DFT results

compound & space group & system & method & DOS within ~0.2 eV of EF [states/eV per atom] & ⟨vF⟩ [10⁵ m/s] & Drude plasma energy ħω_p averaged over directions [eV] & mean ρ0 × λ over crystal directions [10⁻¹⁶ Ω m²] \\
\hline
TaIrZn & Imm2, orthorhombic & on the lattice of TaIrAu & SOGGA & 0.756 & 3.561 & 4.369 & 10.65 \\